1. CrB-type YbSi (Cmcm): r²SCAN (remark: metallic, and in good metals electrons carry most of the heat) K/μ 1.34, longitudinal acoustic velocity 4.21 km s⁻¹, shear sound velocity 2.58 km s⁻¹, Debye velocity 2.84 km s⁻¹, Debye temperature 303 K, minimum lattice thermal conductivity 0.67 W/(m·K)
2. hexagonal CeNi₅ (P6/mmm): r²SCAN (remark: metallic, and in good metals electrons carry most of the heat) K/μ 2.27, longitudinal acoustic velocity 5.36 km s⁻¹, shear sound velocity 2.82 km s⁻¹, Debye velocity 3.16 km s⁻¹, Debye temperature 396 K, minimum lattice thermal conductivity 1.1 W/(m·K); vs lab value: Debye temperature 347 K (calorimetric)
3. trigonal BeSe (P-3m1): r2SCAN+rVV10 K/μ 1.71, longitudinal acoustic velocity 4.05 km s⁻¹, shear sound velocity 2.32 km s⁻¹, Debye velocity 2.58 km s⁻¹, Debye temperature 290 K, minimum lattice thermal conductivity 0.69 W/(m·K)
4. monoclinic Sr₄Cu₂O₇ (P2₁/c): r²SCAN K/μ 1.75, longitudinal acoustic velocity 5.86 km s⁻¹, shear sound velocity 3.34 km s⁻¹, Debye velocity 3.71 km s⁻¹, Debye temperature 460 K, minimum lattice thermal conductivity 1.2 W/(m·K)
5. hexagonal La₃Ir₂In₄ (P-6): r²SCAN (remark: metallic, and in good metals electrons carry most of the heat) K/μ 2.63, longitudinal acoustic velocity 3.63 km s⁻¹, shear sound velocity 1.82 km s⁻¹, Debye velocity 2.05 km s⁻¹, Debye temperature 208 K, minimum lattice thermal conductivity 0.47 W/(m·K)
6. tetragonal Mg₂NbPt₉ (P4/mmm): r²SCAN (remark: metallic, and in good metals electrons carry most of the heat) K/μ 2.26, longitudinal acoustic velocity 4.56 km s⁻¹, shear sound velocity 2.41 km s⁻¹, Debye velocity 2.69 km s⁻¹, Debye temperature 323 K, minimum lattice thermal conductivity 0.85 W/(m·K)
7. monoclinic Ba₆Sb₂AsN (P2₁/c): r2SCAN+rVV10 K/μ 2.46, longitudinal acoustic velocity 3.19 km s⁻¹, shear sound velocity 1.64 km s⁻¹, Debye velocity 1.83 km s⁻¹, Debye temperature 162 K, minimum lattice thermal conductivity 0.32 W/(m·K)
8. tetragonal V₂Fe₃ (I4/mmm): r²SCAN (remark: metallic, and in good metals electrons carry most of the heat) K/μ 1.52, longitudinal acoustic velocity 6.20 km s⁻¹, shear sound velocity 3.67 km s⁻¹, Debye velocity 4.06 km s⁻¹, Debye temperature 522 K, minimum lattice thermal conductivity 1.4 W/(m·K)